First-principles data

- Mg(10-10) on NaI(100): r2SCAN+rVV10 with HSE06 band edges (remark: this method failed a lab check: a barrier's change between two metals on one substrate) φ<sub>Bn</sub> 1.40 eV, φ<sub>Bp</sub> 3.07 eV
- BaSe(100)/Ca<sub>4</sub>Sb<sub>2</sub>O(001): r2SCAN+rVV10 work of separation (WoS) 1.01 J/m^2, shortest film–substrate distance 2.98 Å, interface dipole -0.911 eV
- Hf(10-11) on BaSnO<sub>3</sub>(110): r2SCAN+rVV10 with HSE06 band edges (remark: this method failed a lab check: a barrier's change between two metals on one substrate) φ<sub>Bn</sub> -1.13 eV, φ<sub>Bp</sub> 3.72 eV
- Ni<sub>3</sub>ZnAl<sub>6</sub> intermetallic in P-3m1, #164: r2SCAN meta-GGA crystal density 4.76 g/cc, formation energy ΔE<sub>cp</sub> relative to the most competing phases 17 meV/atom, cohesive energy 4.17 eV per atom, total density of states (TDOS) at E<sub>F</sub> 0.20 per eV per atom
- F-43m ZnSe(100) on Pnnm FeP2(101): r2SCAN+rVV10 work of separation (WoS) 1.07 J/m^2, shortest film–substrate distance 2.28 Å, interface dipole -0.388 eV
- AlF<sub>3</sub>(0001)/PtF<sub>4</sub>(100): r2SCAN+rVV10 work of separation (WoS) 1.71 J/m^2, shortest film–substrate distance 1.92 Å, interface dipole 0.423 eV
- Ti<sub>2</sub>Zr<sub>2</sub>ZnCdCa<sub>2</sub>O<sub>12</sub> in P4<sub>2</sub>, #77: G0W0 with spin-orbit coupling calculated band gap 4.67 eV
- GaAsSb (Sb fraction 0.5)–InAlAs (In fraction 0.25) heterointerface (substrate: In<sub>0.15</sub>Ga<sub>0.85</sub>As(001)): HSE06 + spin-orbit coupling conduction band discontinuity ΔE<sub>c</sub> (positive if higher in In<sub>0.25</sub>Al<sub>0.75</sub>As) 0.0998 eV, valence band discontinuity ΔE<sub>v</sub> (positive if higher in GaAs<sub>0.5</sub>Sb<sub>0.5</sub>) 0.948 eV, calculated E<sub>g</sub>(GaAs<sub>0.5</sub>Sb<sub>0.5</sub>) 0.844 eV, calculated E<sub>g</sub>(In<sub>0.25</sub>Al<sub>0.75</sub>As) 1.89 eV
- 1L-Sb<sub>2</sub>Te<sub>3</sub>/W(111): r2SCAN+rVV10 with HSE06 band edges (remark: the sheet didn't stay whole; this method failed a lab check: a barrier's change between two contacts, against spectra) φ<sub>Bn</sub> 0.0234 eV, φ<sub>Bp</sub> 0.711 eV
- Fd-3m Ge(111) on Fm-3m Li2S(111): r2SCAN+rVV10 work of separation (WoS) 0.531 J/m^2, shortest film–substrate distance 2.99 Å, interface dipole 1.02 eV
- Sn<sub>7</sub>GeO<sub>16</sub> in Immm, #71: r2SCAN meta-GGA enthalpy of formation -1.84 eV per atom
- Be(0001) on Cu<sub>2</sub>HgSiTe<sub>4</sub>(001): r2SCAN+rVV10 with HSE06 band edges (remark: this method failed a lab check: a barrier's change between two metals on one substrate) φ<sub>Bn</sub> 0.533 eV, φ<sub>Bp</sub> 0.160 eV
- GaAs(110)/SrGd<sub>2</sub>O<sub>4</sub>(001): r2SCAN+rVV10 work of separation (WoS) 0.832 J/m^2, shortest film–substrate distance 1.89 Å, interface dipole 1.86 eV
- Pm-3m Ti3AlN(100) on F-43m BN(100), fit 2: r2SCAN+rVV10 (remark: this method failed a lab check: work of separation) work of separation (WoS) 4.00 J/m^2
- tetrafluorodiborane in P2<sub>1</sub>/c, #14: r2SCAN+rVV10 magnetic moment 0.00 μ_B/atom
- Ni<sub>3</sub>C(01-12) on Li<sub>3</sub>Sb(110), coincidence cell 2: r2SCAN+rVV10 with HSE06 band edges (remark: this method failed a lab check: a barrier's change between two metals on one substrate) φ<sub>Bn</sub> 0.752 eV, φ<sub>Bp</sub> 0.277 eV